First-principles data

Ag₃Pt [Pm3̄m], -1% [001] uniaxial strain
functional: r2SCAN
crystal density: 12.98 g/cm³
mean nearest-neighbour (NN) spacing: 2.856 angstrom
shortest Pt–X distance (X in the first shell): 2.856 angstrom
d_max from Pt to its first coordination shell: 2.877 angstrom
mean lateral strain ε_lat: 0.421 %

MgAgCl3 [R-3], +4.5% biaxial strain in the (0001) plane
functional: r2SCAN
crystal density: 3.425 g/cm³
mean nearest-neighbour (NN) spacing: 2.548 angstrom
shortest Cl–X distance (X in the first shell): 2.546 angstrom
d_max from Cl to its first coordination shell: 2.557 angstrom
ε⊥ (normal to the (0001) plane): -5.118 %

AlAgPd₂ [P4/mmm]
functional: r2SCAN
crystal density: 9.568 g/cm³
mean nearest-neighbour (NN) spacing: 2.647 angstrom
lattice parameter a: 2.925 angstrom
unit-cell parameter c: 7.052 angstrom
average nearest-neighbor distance at the 12-coordinate Ag site: 2.893 angstrom

AlAu₄Hf [Cmmm]
functional: PBEsol
crystal density: 16.08 g/cm³
mean nearest-neighbour (NN) spacing: 2.820 angstrom
lattice parameter a: 4.891 angstrom
b: 8.594 angstrom
unit-cell parameter c: 4.881 angstrom
average nearest-neighbor distance at the 10-coordinate Al site: 2.834 angstrom